Formula; Space group; Case; Functional; Remark; Result
4H-SiC; -; point defect Oᵢ, total magnetization (μB): 1 for q = -1, 0 for q = -2, metastable minimum for q = -1; HSE06; one charge is never the lowest (negative U); "(1−/2−) level relative to the valence band maximum 0.90 eV; (1−/2−) level's depth below the conduction band minimum 2.24 eV"
bromellite (BeO); -; point defect As_O; r2SCAN with HSE06 band edges; "an unsure finite-size correction; the host's gap may be too narrow; this method missed its lab check"; "(5+/3+) level relative to the valence band maximum 2.15 eV; (5+/3+) level's depth below the conduction band minimum 7.41 eV; (3+/2+) level relative to the valence band maximum 2.22 eV; (3+/2+) level's depth below the conduction band minimum 7.35 eV"
quartz (SiO₂); P3₂21, trigonal; point defect Ga_Si, lowest formation energy configuration for each q; HSEsol; not checked against measurements; "(1+/0) level relative to the valence band maximum 0.14 eV; rate of change with pressure of E_T − E_V for the (+1/0) level 16 meV/GPa; pressure coefficient of the depth of the (+1/0) charge transition level below the conduction band edge 88 meV/GPa"
ZnGaInO₄; P2/m, monoclinic; point defect Fᵢ, ordered cation arrangement, net magnetization 3 μB (q = +2), 2 μB (q = +1), local-minimum rather than ground-state structure for q = +1; HSE06; the same atoms are lower as another defect; "(2+/1+) level relative to the valence band maximum 0.09 eV; (2+/1+) level's depth below the conduction band minimum 2.93 eV"
O on B's site beside an adatom of H in free-standing monolayer h-BN; -; -; HSE06; "the same atoms are lower as another defect; such values missed their lab check"; "(1+/0) level relative to the valence band maximum -0.31 eV; ε(+1/0) vs. vacuum -6.88 eV; (0/1−) level relative to the valence band maximum 4.08 eV; ε(0/-1) vs. vacuum -2.48 eV"
α-Si₃N₄; -; point defect Bi_Si, 6c Wyckoff site, 4 N neighbors, mean distance 1.74 Å; r2SCAN with HSE06 band edges; "spin-orbit coupling matters here, and is left out; a charge may not be stable; an unsure finite-size correction; the carriers may be the host's own; the host's gap may be too narrow; this method missed its lab check"; "(3−/4−) level relative to the valence band maximum 6.01 eV; (3−/4−) level's depth below the conduction band minimum 0.12 eV; (4−/5−) level relative to the valence band maximum 6.03 eV; (4−/5−) level's depth below the conduction band minimum 0.10 eV"
cubic Y₂O₃; Ia-3, cubic; point defect Cuᵢ; r2SCAN with HSE06 band edges; "a lower state may be missing; the guest may have taken a host atom's site; less sure for a partly filled d or f shell; the carriers may be the host's own; the host's gap may be too narrow"; "(1+/1−) level relative to the valence band maximum 4.53 eV; (1+/1−) level's depth below the conduction band minimum 1.13 eV"
baddeleyite-type HfO₂; -; point defect Ruᵢ, total magnetization (μB): 2 for q = +2, 1 for q = +1; HSE06; the spin is unsure; "(2+/1+) level relative to the valence band maximum 2.71 eV; (2+/1+) level's depth below the conduction band minimum 3.01 eV"
ceria (CeO₂); -; point defect Ruᵢ; r2SCAN with HSE06 band edges; "a lower state may be missing; less sure for a partly filled d or f shell; r2SCAN misplaces the host's 4f levels; a charge may not be stable; the host's gap may be too narrow"; "(3+/2+) level relative to the valence band maximum 2.21 eV; (3+/2+) level's depth below the conduction band minimum 1.41 eV"
rutile SnO2; P42/mnm; interstitial Pt; G0W0 from r2SCAN + r2SCAN relaxation energies; "a lower state may be missing; spin-orbit coupling matters here, and is left out; less sure for a partly filled d or f shell; an unsure finite-size correction; a charge may not be stable; the host's gap may be too narrow; not converged with the cell's size; not checked against measurements"; (3+/2+) level relative to the valence band maximum 1.67 eV
rhombohedral AlF₃; -; point defect Ruᵢ; r2SCAN with HSE06 band edges; "a lower state may be missing; less sure for a partly filled d or f shell; the host's gap may be too narrow"; "(1+/0) level relative to the valence band maximum 8.01 eV; (1+/0) level's depth below the conduction band minimum 2.50 eV; (0/1−) level relative to the valence band maximum 8.45 eV; (0/1−) level's depth below the conduction band minimum 2.07 eV; (1−/2−) level relative to the valence band maximum 9.88 eV; (1−/2−) level's depth below the conduction band minimum 0.64 eV"
vacancy–substitutional complex V_S–Sn_W in a freestanding 2H-WS₂ sheet; -; -; r2SCAN+rVV10; such values missed their lab check; "(1−/2−) level relative to the valence band maximum 2.10 eV; (1−/2−) level's depth below the conduction band minimum -0.13 eV; ε(-1/-2) vs. vacuum -3.85 eV"